rev-vdW-DF2 run on reaction Ru(CH2CHCHCH2)(PhEt)* → Ru(CH2CHCCH2)(PhEt)* + H* on Ru(10-15) precovered with 5.9 O per nm², 1.69 nm² cell, PhEt: ethylbenzene (remark: the layer rearranges into a higher form than its reference, and a lower one may exist; the search may have missed a lower arrangement of the layer) finished: C–H distance in the transition state, breaking bond = 1.63 Å, TS imaginary mode frequency with a frozen slab (absolute value) = 795 cm-1, net charge on the adsorbate at the saddle point (Bader partitioning) = -0.39 e, ZPE difference between transition state and initial state = -0.17 eV
RPBE on rescaled r2SCAN geometries run on Mo (Im-3m), Ti-S complex formed by replacing two Mo atoms with one Ti and one S, 108-atom host supercell (remark: not checked against measurements; only an order of magnitude, with no vibrational entropy) finished: equilibrium log₁₀[c_pair/(c_1 c_2)] in dilute solution at 100 °C (c_1 and c_2 for unpaired atoms, all concentrations per host atom) = 1.1, equilibrium log₁₀[c_pair/(c_1 c_2)] in dilute solution at 400 °C (c_1 and c_2 for unpaired atoms, all concentrations per host atom) = 0.6
DFT-PBEsol run on amorphous SiO2 surface carrying 4.1 × 10¹⁴ OH/cm², band of the Si-O stretch of OH bonded to Si (mixed with the bend of OH bonded to Si; Si-O stretch of O bonded to Hf and Si; the higher in wavenumber of 2 such; 2 modes per cell) at the reacting site before the step O-H* + (O)2Hf(C5H5)(NMe2)* → (O)3Hf(C5H5)* + HNMe2 (earlier: HfCp(NMe2)3 binds at O-H and loses NMe2 as HNMe2, then the grafted group loses NMe2 as HNMe2 to another O-H), in-plane cell area of 1.5 nm² (remark: one small patch, and a learned potential made the glass) finished: average length of the stretching bonds = 1.610 Å
DFT-HSE06 run on monoclinic HfO2 (P21/c), vanadium (V, which isn't a vacancy) on Hf's site, charge -2, spin 3/2, about C1 symmetry, nucleus: O with 3 Hf at 2.07 to 2.12 Å, 2.67 Å from the atom with the most spin finished: Fermi contact hyperfine coupling a_iso of ¹⁷O = -7.20 MHz, uniaxial hyperfine constant b of the oxygen-17 nucleus (A∥ = a + 2b) = -1.09 MHz, ¹⁷O quadrupolar coupling constant C_Q = 2.05 MHz, asymmetry parameter of the electric-field-gradient (EFG) tensor = 0.36, Voronoi spin population of the atom = 0.029 electrons, local s-channel spin population (PAW-sphere projection) = 0.002 electrons
PBEsol ΔSCF on r2SCAN+rVV10 geometries run on bare a-Al2O3 surface, Al atom (bonded to 3 C, and to O of the surface) of intact adsorbed AlMe3, adsorbed at an areal density of 0.90/nm² (remark: its lab check passed, but had no case like this; one small patch, and a learned potential made the glass; at best metastable, as a reacted form is lower) finished: Al 2p3/2 CLS relative to the substrate component = -0.89 eV
RPBE run on grain boundary diffusion of Sn along the Σ5 (310)[001] symmetric tilt grain boundary in fcc Rh (remark: the same calculation in r2SCAN missed its lab check; may depend on the cell's width) finished: E_a along [1-30], with any defect formation energy included = 1.75 eV, change in diffusion activation energy from bulk to boundary (direction of lowest activation energy) = -1.41 eV, activation enthalpy of s·δ·D_gb relative to volume diffusion, lowest-energy direction = -1.94 eV
r2SCAN with a full core hole run on amorphous InGaZnO4 (a-InGaZnO4), hydroxyl's O at interstitial H (charge +1) (remark: such values missed their lab check; a learned potential made the glass; some sites aren't minima in HSE06; some sites include a lasting rearrangement of the glass) finished: O K-edge XANES onset at 0.25 Mb (mean of the 12 sites with 1 In and 2 Zn nearest neighbours, broadened by 1 eV, energy scale aligned to the measured ZnO peak) = 533.68 eV, O K-edge XAS centroid (528–548 eV, 1 eV broadening, calibrated to the measured ZnO peak, averaged over 66 sites) = 539.43 eV, centroid energy E_c of the O K-edge X-ray absorption spectrum (integration window 528–548 eV, 1 eV broadening, measured ZnO peak as energy calibrant, smallest value for 66 sites) = 538.96 eV, O K-edge absorption centroid (528–548 eV, 1 eV broadening, calibrated to the measured ZnO peak, maximum over 66 sites) = 540.09 eV, 1-sigma spread of the intensity-weighted mean energy of the O K-edge absorption over 66 sites = 0.24 eV
DFT-HSE06 run on diamond cubic Si (Fd-3m), Al on Si's site next to a vacancy of Si, in its lowest form at each charge (remark: the spin is unsure) finished: ε(0/-1) − E_VBM at -2% (001) biaxial strain, lowest-energy orientation = 0.376 eV, defect level E(0/-1) − E_v in the most stable orientation, uniaxially stressed along [110] to +1% strain = 0.391 eV
DFT-r2SCAN run on additional Br atom in a-Ti37Al27C36, in one cell, at the highest saddle of the easiest endless path, with nearby atoms Al 2.44, Al 2.53, Ti 2.55, Ti 2.56, Ti 2.86, Ti 3.25 Å away (remark: a learned potential made the glass; no mode is imaginary here, as the unstable one also moves the host) finished: Br vib. freq. (lowest of 3, fixed host) = 144 cm-1, intermediate of the three vibrational eigenfrequencies of the Br atom in a static host = 156 cm-1, bromine vibrational wavenumber in the fixed host (highest of three modes) = 209 cm-1
r2SCAN+rVV10//rev-vdW-DF2 run on TaCl5 adsorbed on I-precovered (4.3 nm⁻²) Al-terminated Al3Ta(110), in-plane cell area 1.4 nm² (remark: a rough estimate, and no saddle; the path's top lies elsewhere) finished: molecular penetration barrier of the covering layer, gas-phase reference = 0.18 eV
r2SCAN ΔSCF run on wurtzite AlN (P63mc), Li on Al's site next to a vacancy of N, charge +1, atom: Al with 4 N at 1.81 to 2.24 Å and 1 Al at 2.64 Å, 2.6 Å from the defect (remark: such values missed their lab check, which had only other elements) finished: change in aluminum 2p binding energy from its perfect-crystal value = 1.05 eV, initial-state component of the aluminum 2p XPS chemical shift, referenced to the defect-free host = 1.04 eV, final-state term of the Al 2p CLS (referenced to the defect-free bulk) = 0.01 eV
DFT-r2SCAN run on a-In–Ga–Zn–O with cation ratio In:Ga:Zn = 5:1:6, O atom (bonded to 1 In, 1 Ga and 1 Zn; 2.95 Å from the defect) at an O vacancy holding two H (charge +2; as one H on metal and a hydroxyl; the missing O was bonded to 4 Zn; nearest metals Zn at 1.9 Å, Zn at 1.9 Å, Zn at 2.0 Å, Zn at 2.0 Å and Ga at 3.6 Å) (remark: such values missed their lab check; a learned potential made the glass) finished: electric quadrupole coupling constant C_Q of the O-17 nucleus = 4.75 MHz, EFG tensor asymmetry = 0.16